DFT results

Compound & Symmetry & System & Theory & Remark & Result \\
\hline
Sc2AlGaN4 & C2/m & (001) plane strained biaxially by +2.4% & HSE06 & - & calculated band gap Eg 2.31 eV \\
Sc3C2 & P-3m1 & at 10 GPa & PBEsol & - & lowest ω_opt(Γ) (< 0 if imaginary) 187.4 1/cm \\
RbNa2BN2 & I4/mmm & - & r2SCAN & - & theoretical density 3.003 g cm⁻³; average nearest-neighbor distance ⟨dNN⟩ 2.004 Å; unit-cell parameter a 4.346 Å; cell length c 9.973 Å; mean distance between the rubidium site and the 20 closest atoms 3.279 Å \\
B2 MnPd & Pm-3m & - & PBEsol+DMFT & not the ground state & largest lasting magnetic moment of any d shell in the paramagnetic regime 3.978 μB; maximum equal-time d-shell moment 4.054 μB \\
CaGa2SiN4 & I-42m & - & r2SCAN & - & lowest ω_opt(Γ) (< 0 if imaginary) 197.2 1/cm; average lattice thermal conductivity at room temperature 23.31 W/(m·K); lattice thermal conductivity κ⊥ (normal to c) at room temperature 24.70 W/(m·K); phonon thermal conductivity along the c-axis at room temperature 20.52 W/(m·K); isotropic average of the lattice thermal conductivity tensor at room temperature in the absence of isotopic disorder 23.73 W/(m·K) \\
ZnTiTeO6 & P312 & - & r2SCAN & - & static dielectric constant 23.0 \\
Cd3HgZn2Se6 & Cm & - & LDA & - & E_form -0.51 eV per atom \\
Y3AuZn2 & P4/mmm & - & PBEsol & - & electronic density of states near the Fermi level (within about 0.2 eV) 0.816 states/eV per atom; G_Hill 36.08 GPa; aggregate Young's modulus Y (VRH) 93.12 GPa; elastic stiffness coefficient c11 109.7 GPa; elastic stiffness coefficient c12 59.03 GPa; elastic stiffness coefficient c13 55.53 GPa \\
MgCdSn2P2As2 & P1 & +3% [100] uniaxial strain, lateral dimensions fixed & r2SCAN & - & calculated min. direct gap 0.712 eV \\
LaSc2Ga3 & P4/mmm & - & PBEsol & - & bulk elastic modulus 75 GPa \\
Mg5TiGa2 & C222 & - & PBEsol & - & electronic density of states near the Fermi level (within about 0.2 eV) 0.680 states/eV per atom; spin polarization near EF 13.49 %; maximum local spin moment 0.735 μB \\
NaAg2TiF7 & Cm & - & G0W0+BSE & - & binding energy E_bind of the lowest momentum-direct exciton 1.554 eV; lowest bright exciton energy 3.212 eV; index of refraction at 589 nm (excitons included) 1.732 \\